| Compound | Case | Theory | Remark | E_des of the gaseous product [eV] |
|---|---|---|---|---|
| TMS-capped α-cristobalite SiO2(101) (2.4 OTMS/nm², 2.4 OH/nm²) | etch step (*O)Si(CH3)3 + COF2(g) → (*O)SiF(CH3)2 + CH3(COF)(g) (COF2 replacing CH3), in-plane supercell area: 1.63 nm2 | HSE06-D3(BJ)//r²SCAN+rVV10 | not checked against measurements; a better way to the gas may need less | 0.60 |